Simulation summary

NiCo$_{4}$Mn$_{2}$SiB$_{2}$ (P4/mbm), (310) surface by r²SCAN → surface energy γ 2.59 J/m2
kesterite-type SnMgCu$_{2}$Se$_{4}$ by Boltzmann equation in r2SCAN+rVV10 → r2SCAN Boltzmann-transport lattice thermal conductivity anisotropy (highest/lowest direction) at 300 K 1.02, lowest principal lattice thermal conductivity at 300 K from the phonon Boltzmann equation with r2SCAN force constants 4.62 W m-1 K-1, r2SCAN+vdW average phonon linewidth-to-frequency ratio at 300 K 2.4 %, orientation-averaged phonon thermal conductivity at 300 K from r²SCAN Boltzmann transport calculations 4.65 W m-1 K-1